gas-phase dissociation n-C3F7 → C2F5 + CF2, parent molecule: heptafluoropropyl radical / B2GP-PLYP-D3(BJ)//ωB97X-D3(BJ) (remark: not checked against measurements) / bond dissociation energy at 0 K 2.29 eV
amorphous InGaZnO$_{4}$ quenched at 3 K/ps, O atom (bonded to 4 Zn; 3.95 Å from the defect) at an O vacancy (charge +2; the missing O was bonded to 2 In, 1 Ga and 1 Zn; nearest metals In at 2.0 Å, Zn at 2.1 Å, Ga at 2.3 Å, In at 2.8 Å and In at 2.8 Å) / r2SCAN (remark: not checked against measurements; a learned potential made the glass; includes a lasting rearrangement of the glass; without the cell's charged background, about 0.2 eV higher per unit of positive charge; with the core hole its sign may differ) / initial-state O 1s binding-energy shift (relative to its element's mean in the defect-free film) -0.47 eV / initial-state O 1s binding-energy shift (relative to the same atom without the defect) -0.11 eV
surface-bound SiFI3 on silicon-terminated tetragonal MoSi2(112) / detailed balance with unit sticking on RPBE//rev-vdW-DF2 (remark: the same calculation in rev-vdW-DF2 missed its lab check on binding energies; an adsorbate has partly split) / log10 of the desorption rate constant in s⁻¹ (200 °C) 10.1 / log10 of the desorption rate constant in s⁻¹ (300 °C) 11.1 / log10 of the desorption rate constant in s⁻¹ (400 °C) 11.7
(O$_{2}$)_i in amorphous In–Ga–Zn–O (In:Ga:Zn = 1:3:2), site: beside a void, form at q = 0: triplet O$_{2}$, metal bonds: none on either O / DD-PBE0 (remark: a learned potential made the glass; not checked against measurements, and a related check on crystals missed; one site in one model) / effective correlation energy U 0.02 eV
amorphous In-Ga-Zn oxide (In:Ga:Zn = 2:1:1), O atom (neighbours In at 2.13 Å (which has 5 O), In at 2.16 Å (5 O), Ga at 2.20 Å (5 O), In at 2.33 Å (5 O); 2.44 Å from the defect) at an O vacancy (charge +2; the missing O was bonded to 4 In; nearest metals In at 2.1 Å, In at 2.5 Å, In at 2.6 Å, In at 2.7 Å and Zn at 3.6 Å) / r2SCAN ΔSCF (remark: not checked against measurements; a learned potential made the glass; without the cell's charged background, about 0.2 eV higher per unit of positive charge) / core-level O 1s binding-energy shift (relative to its element's mean in the defect-free film) 0.27 eV
near-interface O dangling-bond defect (O bonded to two Al) with additional H in a-Al$_{2}$O$_{3}$/monolayer WSe$_{2}$, 1.5 angstroms inside the Al$_{2}$O$_{3}$ (amorphous) from interface 1 / r2SCAN+rVV10 (remark: one site in one model; a lower structure may be missing; not checked against measurements) / binding energy (positive if bound) relative to interstitial H 4.8 Å into the amorphous Al2O3 (Fermi level at the VBM of monolayer WSe2) 0.63 eV / binding energy (positive if bound) relative to interstitial H 4.8 Å into the amorphous Al2O3 (Fermi level at mid-gap of monolayer WSe2) 0.63 eV / binding energy (positive if bound) relative to interstitial H 4.8 Å into the amorphous Al2O3 (Fermi level at the CBM of monolayer WSe2) 0.40 eV
one In atom on free-standing monolayer 1H-MoS2 with one S vacancy in the upper face / HSE06+rVV10 on r2SCAN+rVV10 geometries (remark: the same calculation in r2SCAN+rVV10 missed its lab check) / binding energy (at its deepest site, against the free atom, positive if bound) 2.86 eV / energy relative to the free atom (at the transition state for passing through) 3.56 eV / energy relative to an adatom on the pristine sheet (at its deepest site) -1.37 eV / energy relative to an adatom on the pristine sheet (at the transition state for passing through) 5.05 eV
RuSi [Pm-3m], interstitial S, most stable site, S next to 2 Si and 4 Ru / r2SCAN (remark: rough, from a coarse k-mesh) / relaxation volume 25.0 Å³
Mn(CO)2⁺ formation from gaseous MnBr(CO)2⁺ by neutral loss of Br / ωB97M-V//ωB97X-D3(BJ) (remark: not checked against measurements) / dissociation energy at 0 K 3.11 eV
gas-phase reaction Ni(PF3)4 → Ni(PF3)3 + PF3 / ωB97M-V//PBE0-D3(BJ) (remark: this method missed its lab check) / reaction enthalpy at 298 K 140.4 kJ/mol
neutral N atom interacting with a neutral Mg atom in vacuum, lowest-energy electronic solution found, head-on encounter, energy as E$_{CM}$ / scalar-relativistic LDA (remark: not checked against measurements) / distance of closest approach (at 1 eV) 1.498 Å / distance of closest approach (at 3 eV) 1.396 Å / distance of closest approach (at 10 eV) 1.188 Å / distance of closest approach (at 30 eV) 0.929 Å / distance of closest approach (at 100 eV) 0.654 Å / distance of closest approach (at 300 eV) 0.4623 Å
amorphous HfO$_{2}$ with 6.7 OH per 100 Å² of surface, reaction MoO2Cl2 → MoO2Cl* + Cl* at a full inhibitor layer of acetylacetone (enol) (bound by Hacac + OH* → C5H7O2* + H2O; 3.3 per nm²), less one molecule per cell,, supercell area of 1.19 nm² / HSE06-D3(BJ)//r2SCAN+rVV10 (remark: not checked against measurements; one patch of a glass that a learned potential made) / reaction energy (from the separated reactants to the adsorbed products) -1.47 eV
H interstitial near SiO$_{2}$ on polar-face 4H-SiC, 1.6 Å into the amorphous SiO2 from interface 1, the Si face, (0001), of 4H-SiC against SiO2, bonded to 1 O at charge +1, bonded to 1 Si at charge -1 / HSE06 (remark: one site in one model; one charge is only metastable; the H stays a proton, with its electrons on the stack's own atoms; this method missed its lab check) / vertical level above valence band of 4H-SiC (charge 0 to +1) 2.56 eV / relaxation energy after the vertical transition (charge 0 to +1) 0.71 eV / mass-weighted displacement ΔQ between the charge states (+1/0) 1.5 amu^½ Å
the reaction Ru(C2H5)Cp(CO)2* → Ru(C2H5)Cp(CO)* + CO* on Ru(0001) / harmonic transition-state theory on r2SCAN+rVV10//rev-vdW-DF2 (remark: the same calculation in rev-vdW-DF2 missed its lab check on barriers) / log10 of the forward rate constant in s⁻¹ (200 °C) 12.1 / log10 of the forward rate constant in s⁻¹ (300 °C) 12.3 / log10 of the forward rate constant in s⁻¹ (400 °C) 12.5 / log10 of the backward rate constant in s⁻¹ (300 °C, per site at unit coverages) 5.0 / log10 of the reaction probability per collision from the gas (300 °C) 0.0
w-aluminum nitride, B$_{\mathrm{Al}}$ center, ground-state configuration in each charge state / DD-r2SCAN (remark: not checked against measurements) / transition level above valence band (+1/0) 1.09 eV / pressure coefficient of the transition level's height above the valence band (+1/0) -34 meV/GPa / pressure coefficient of the transition level's depth below the conduction band (+1/0) 78 meV/GPa
ionizing electron–Sc(OH)$_{2}$ collision producing Sc(OH) + OH⁺ + 2e in the gas phase / PBE0-D3(BJ)//ωB97X-D3(BJ) (remark: not checked against measurements) / thermochemical threshold energy at 0 K 18.10 eV